* Rh in Fm-3m, cleavage through a sheet of Ca on Rh sites in the (111) plane, 4.0 Ca per nm² or 1 per 4 primitive cells of the plane, neutral cell, cut between atomic planes 2.19 Å apart: PBEsol on rescaled r²SCAN geometries (remark: the same calculation in r2SCAN missed its lab check; may be of another magnetic state) segregation energy per Ca atom from the bulk to the relaxed fracture surface (negative for an embrittler) -2.01 eV, relative change in relaxed W$_{sep}$ vs. the pure crystal -26.5 %